Simulation summary

DFT (PBEsol) predicts that Mo7Rh (P4/mmm, No. 123) (remark: without LO-TO splitting) has a highest Γ-point phonon frequency of 267 1/cm.
r²SCAN+D3(BJ) gives ZnHfF6 (R-3) (remark: without LO-TO splitting) a highest Γ-point phonon frequency of 645 1/cm.
DFT (PBEsol) predicts that In2AlGaS4 (C2) (remark: without LO-TO splitting) has a highest Γ-point phonon frequency of 455 1/cm.
DFT (PBEsol) gives AcCuSeO6 (P312, No. 149) (remark: without LO-TO splitting) a highest Γ-point phonon frequency of 690 1/cm.
DFT (PBEsol) predicts that IrRhZn4Si2 (P-6m2, No. 187) (remark: without LO-TO splitting) has a highest Γ-point phonon frequency of 412 1/cm.
r²SCAN+D3(BJ) gives NaScBi2O6 (R3, No. 146) (biaxially strained by -1.5% in the (0001) plane) (remark: without LO-TO splitting) a highest Γ-point phonon frequency of 586 1/cm.
MACE-MPA-0+D3(BJ) (machine-learned potential) predicts that CeOHI (R-3m) (remark: without LO-TO splitting) has a highest Γ-point phonon frequency of 1219 1/cm.
PET-OMAD-S (machine-learned potential) predicts that TaNb3CN (Imm2, No. 44) (remark: without LO-TO splitting) has a highest Γ-point phonon frequency of 674 1/cm.